| compound | symmetry | system | theory | Bader charge of Al (one atom 0.2 Å from the defect's centre) [e] | Bader charge of O (mean over 3 atoms 1.7 Å from the defect's centre) [e] | Bader charge of O (mean over 3 atoms 2.3 Å from the defect's centre) [e] | Bader charge of O (mean over 3 atoms 3.4 Å from the defect's centre) [e] | Bader charge of O (mean over 3 atoms 4.1 Å from the defect's centre) [e] | Bader charge of Al (one atom 4.7 Å from the defect's centre) [e] |
|---|---|---|---|---|---|---|---|---|---|
| α-Al2O3 | R-3c | Zn on Al's site next to interstitial Cu, charge 0 | r²SCAN | 2.48 | -1.64 | -1.62 | -1.58 | -1.66 | 2.51 |